Computed values

Crystal & Space group & System & Functional & Remark & Result \\
\hline
ordered In$_{0.75}$Ga$_{0.25}$Te$_{0.25}$Se$_{0.75}$ & Pm & freestanding sheet, 2L & MVS & doubtful & electron affinity (EA) 3.70 eV \\
Ga2GeBi & I-42d & neutral Ar interstitial, 32-atom cell & PBEsol & - & DOS within ~0.4 eV of E$_F$ 0.355 states/eV per atom \\
Sb$_4$Te$_3$ & R-3m & (11-20) face, 6.5 Å thick film & HSE06 & doubtful: it includes the strain energy of another functional's geometry & surface formation energy 0.35 J/m2 \\
TlTaSe$_3$ & Pnma & (0 0 1) face, 14.7 Å thick film & PBEsol & - & surface formation energy 0.13 J/m2 \\
LaZnGa$_3$ & P-1 & neutral zinc vacancy defect, 30-atom cell, μ$_i$ = μ$_i$(pure element) & PBEsol & - & ΔE$_f$ 0.62 eV \\
Ti$_6$CoCu & I4/mmm & (1 0 0) face, 10.5 Å thick film & r2SCAN+rVV10 & - & surface formation energy 2.14 J/m2 \\
ordered Ga$_{0.25}$Al$_{0.75}$P$_{0.5}$Sb$_{0.5}$ & Cm & (0 1 0) face, 8.2 Å thick film & PBEsol & - & surface formation energy 0.67 J/m2 \\
NpO$_2$ (neptunium dioxide) & Fm-3m & (1 1 0) face, 3.8 Å thick film & r²SCAN & - & ionisation energy 3.48 eV \\
PtPdCu$_2$ & Fm-3m & (1 1 0) face, 8.4 Å thick film & r²SCAN & - & surface formation energy 1.71 J/m2 \\
SbSeCl & C2/m & sheet, 2 layers & HSE06+D3 & - & theoretical direct gap E$_g$,dir 1.868 eV \\
TaNbPt14 & P4/mmm & neutral Pt vacancy (site 1 of 5), 32-atom cell, from the pure elements & SevenNet-l3i5 (machine-learned potential) & - & ΔE$_f$ 0.54 eV \\
TaS5 & P21/m & sheet, 1 layer & rVV10 & - & theoretical energy gap 0.00 eV \\
W$_2$MoVS$_8$ & Imm2 & neutral sulfur vacancy defect (site 4 of 4), supercell of 24 atoms & r2SCAN+D3(BJ) & - & mean radial displacement of the defect's first coordination shell (positive outward) 0.035 angstrom; largest displacement of a host atom 0.133 angstrom \\
V3Mo2Sn & Cmmm & - & MACE-MPA-0 (machine-learned potential) & - & E$_f$ -0.06 eV per atom \\
Cs$_2$OsCl$_4$Br$_2$ & I4/mmm & neutral osmium vacancy defect, 36-atom cell, μ$_i$ = μ$_i$(pure element) & r²SCAN & - & ΔE$_f$ 4.50 eV \\
HfGeO$_4$ (hafnium germanate) & P4/nbm & - & HSE06 & doubtful & direction-averaged hole mass m$_h$ (harmonic mean) 2.002 m_0 \\
Li4IrO5 & I4/m & - & SevenNet-0 (machine-learned potential) & doubtful: it relaxed to a cell whose proportions differ from the given one's by over 8% & single-crystal elastic constant C44 48.43 GPa; ν$_{VRH}$ 0.304 \\
MoO$_2$Cl$_2$ (molybdenum dichloride dioxide) & - & substitutional nitrogen on the oxygen site (site 2 of 2) in a sheet, with 12.5% nitrogen & HLE16 & - & electron affinity (EA) 9.16 eV \\
La$_2$ScTiO$_6$ & P2$_1$/c & (0 1 0) face, 11.3 Å thick film & r2SCAN+D3(BJ)-ATM & - & ionisation energy 2.87 eV \\
V$_2$Mo & I4/mmm & (1 1 0) face, 8.5 Å thick film & SevenNet-0 (machine-learned potential) & - & surface formation energy 2.97 J/m2 \\
ordered Cd$_{0.5}$Zn$_{0.5}$S$_{0.25}$Se$_{0.75}$ & Amm2 & substitutional mercury on the cadmium site, 1 out of 8 & HSE06 & - & theoretical max. energy gap near E$_F$ 1.700 eV; theoretical energy gap between occupied and unoccupied states 1.700 eV \\
NaAg$_2$AlF$_6$ & R-3 & - & r2SCAN+SOC & - & theoretical max. energy gap near E$_F$ 2.787 eV; theoretical energy gap between occupied and unoccupied states 2.787 eV \\
Si$_5$CGe$_4$ & I-4 & substitutional vanadium on the silicon site (next to 1 C), 1 out of 15 & r²SCAN & - & lattice parameter along the a axis 8.375 angstrom; unit-cell edge length c 5.289 angstrom; d$_{avg}$ (doped site to nearest atom) 2.008 angstrom; change in cell volume per atom 0.455 % \\
TaTe$_3$ & P2$_1$/m & neutral native tantalum interstitial, Ta-rich case, periodic cell with 32 atoms & PET-OMat-S+D3(BJ) (machine-learned potential) & - & ΔE$_f$ 0.67 eV \\